Simulation summary

[r²SCAN on HSE06 geometries] ferroelectric orthorhombic HfO2, interstitial H atom paired with an interstitial H atom, charge +1, spin 1/2, about C1 symmetry, nucleus: Hf with 7 O at 2.03 to 2.27 Å, 4.65 Å from the atom with the most spin (remark: hardly checked against measurements for such a metal; this charge is never the stable one; the electron may be partly the host's own; the orbital term is left out, and may be large; the isotropic part lacks core polarization): ¹⁷⁷Hf isotropic hyperfine parameter a_iso = 21.9 MHz, dipolar ¹⁷⁷Hf hyperfine coupling constant T (A∥ = a_iso + 2T) = 0.67 MHz